Relaxed structures from a DFT study of Al(C2H5)3 adsorbed on Al-terminated Al3Ta(110) precovered with 5.7 Br per nm²

They can include metastable forms and reference structures, such as a clean host or a free molecule. Learned potentials proposed many of the starting structures, and made any amorphous part.

A slab (Al66Br8Ta18), relaxed in rev-vdW-DF2 with the first 48 atoms held:
92
Lattice="10.8783 0 0 -2.7196 12.8247 0 0 0 27.5" pbc="T T F"
Al 1.36 2.138 6
Al 4.079 2.138 6
Al 6.799 2.138 6
Al 9.518 2.138 6
Al -1.36 6.412 6
Al 1.36 6.412 6
Al 4.079 6.412 6
Al 6.799 6.412 6
Al -1.36 10.687 6
Al 1.36 10.687 6
Al 4.079 10.687 6
Al 6.799 10.687 6
Al 0 0 7.36
Ta 2.72 0 7.36
Al 5.439 0 7.36
Ta 8.159 0 7.36
Ta 0 4.275 7.36
Al 2.72 4.275 7.36
Ta 5.439 4.275 7.36
Al 8.159 4.275 7.36
Al 0 8.55 7.36
Ta 2.72 8.55 7.36
Al 5.439 8.55 7.36
Ta 8.159 8.55 7.36
Al 1.36 2.138 8.72
Al 4.079 2.138 8.72
Al 6.799 2.138 8.72
Al 9.518 2.138 8.72
Al -1.36 6.412 8.72
Al 1.36 6.412 8.72
Al 4.079 6.412 8.72
Al 6.799 6.412 8.72
Al -1.36 10.687 8.72
Al 1.36 10.687 8.72
Al 4.079 10.687 8.72
Al 6.799 10.687 8.72
Ta 0 0 10.079
Al 2.72 0 10.079
Ta 5.439 0 10.079
Al 8.159 0 10.079
Al 0 4.275 10.079
Ta 2.72 4.275 10.079
Al 5.439 4.275 10.079
Ta 8.159 4.275 10.079
Ta 0 8.55 10.079
Al 2.72 8.55 10.079
Ta 5.439 8.55 10.079
Al 8.159 8.55 10.079
Al 1.359 2.145 11.429
Al 6.804 2.147 11.413
Al 9.527 2.139 11.429
Al 4.081 2.153 11.415
Al 1.36 6.411 11.415
Al 4.084 6.404 11.432
Al 6.796 6.401 11.392
Al 1.36 10.694 11.414
Al 4.078 10.692 11.442
Al 6.793 10.691 11.414
Al 9.517 6.409 11.462
Al -1.367 10.696 11.455
Ta 2.725 0.014 12.708
Ta 0.008 4.266 12.731
Ta 2.711 8.575 12.731
Ta 8.143 8.565 12.707
Ta 5.44 12.81 12.735
Al 2.711 4.267 12.945
Ta 5.445 4.25 12.86
Al 8.185 4.27 12.949
Al 5.42 8.577 12.937
Al 2.724 12.792 12.964
Al -0.021 8.557 13.08
Al -2.712 12.793 13.062
Al 6.927 6.541 13.987
Al 1.339 2.138 14.142
Al 4.067 2.058 14.128
Al 6.817 2.068 14.119
Al 9.548 2.148 14.139
Al 1.27 6.375 14.105
Al 3.938 6.527 14.141
Al 1.316 10.708 14.114
Al 6.829 10.659 14.117
Al -1.345 6.388 14.266
Al -1.367 10.681 14.25
Al 4.071 10.695 14.283
Br 5.619 5.299 15.672
Br 5.729 10.14 16.242
Br 8.093 2.342 16.26
Br 2.793 2.383 16.263
Br 2.345 6.393 16.29
Br 2.373 11.222 16.255
Br 9.255 6.302 16.596
Br -1.417 10.849 16.588
